Computed values

Within r2SCAN, a substitutional fluorine impurity (F_O) in amorphous InGaZnO4 (charge -1, as a fluoride ion, with two electrons trapped near it, with F bonded to Ga at 1.88 Å, In at 2.17 Å, In at 2.63 Å) (remark: a learned potential made the glass; in a larger cell the conduction band may take its electrons) is found to have a highest harmonic vibrational frequency of the defect atoms (host fixed) of 472 1/cm and a Bader charge on that F atom of -0.80 e.